{"compound": "Si2As2O", "space_group": "Cmc21", "method": "GGA-PBEsol", "formation energy [eV per atom]": -0.69}
{"compound": "TiSiC2", "space_group": "P3m1", "method": "MS2", "remark": "doubtful: it includes the strain energy of another functional's geometry", "formation energy [eV per atom]": -0.09}